{"compound": "CoNiGe2", "space_group": "Pmc21", "system": "(010) surface, 6.0 Å film", "method": "DFT-PBE", "average DOS within approximately ±0.2 eV of the Fermi level [states/eV per atom]": 0.475}
{"compound": "Hf2Te3S3", "space_group": "Pm", "system": "sheet, 3 layers", "method": "PBE+D3(BJ)", "average DOS within approximately ±0.2 eV of the Fermi level [states/eV per atom]": 0.186}
{"compound": "NiPt", "space_group": "R-3m", "system": "(11-20) surface, 9.5 Å film", "method": "DFT-PBE", "average DOS within approximately ±0.2 eV of the Fermi level [states/eV per atom]": 1.601, "spin polarization near the Fermi level [%]": -64.56, "highest spin moment of any atom [μB]": 0.892}
{"compound": "IrNiGeSi (110)", "space_group": "Pmm2, No. 25", "system": "6.8 Å thick film", "method": "DFT-r2SCAN", "average DOS within approximately ±0.2 eV of the Fermi level [states/eV per atom]": 0.390}